First-principles data

When a surface Ni atom (bonded to 4 Si, and to C and Al of the adsorbate; 0.3 Å above the adsorbate-free surface's top heavy atom) beside intact adsorbed AlMe3 on pristine (010) facet of Pnma NiSi (smallest lattice constant b) (surface concentration Γ = 0.89 nm⁻²) is calculated with r2SCAN ΔSCF on r2SCAN+rVV10 geometries (remark: its lab check passed, but had no case like this; the thin slab distorts; the surface is metastable, as it has a lower form; its calibration, in a metal, may not carry over; at best metastable, as a reacted form is lower), the Ni 2p3/2 core-level binding energy relative to EF (calibrated against one experimental peak) is 853.20 eV.

We ran r2SCAN ΔSCF on r2SCAN+rVV10 geometries on a surface Ni atom (bonded to H, 6 Al and 4 Ni; 0.1 Å below the adsorbate-free surface's top heavy atom; one of 2 alike) beside reacted H2Se (split into Se (on Al and Ni) and 2 × H (on Ni)) on pristine NiAl (110) facet (surface concentration Γ = 1.08 nm⁻²) (remark: its lab check passed, but had no case like this; other products may be lower) and found that its Ni 2p3/2 core-level binding energy relative to EF (calibrated against one experimental peak) is 852.72 eV, its Ni 2p3/2 CLS relative to the substrate component is -0.15 eV, its Ni 2p3/2 core-level shift excluding final-state screening, relative to the same line of the substrate is -0.12 eV and its final-state term of ΔEB(Ni 2p3/2) relative to the substrate peak is -0.03 eV.